DD-PBE0 on HSE06 geometries gives the lanthanum-scandium pair (LaHf–ScHf) in monoclinic hafnia (P21/c, monoclinic) (charge -1, spin 1/2, about C1 symmetry, nucleus: Hf with 7 O at 2.02 to 2.30 Å, 3.82 Å from the atom with the most spin) (remark: this charge is never the stable one; the isotropic part lacks core polarization) an isotropic hyperfine coupling constant of ¹⁷⁷Hf of 0.85 MHz and an axial part (A∥ − A_iso)/2 of the ¹⁷⁷Hf hyperfine tensor of 2.13 MHz.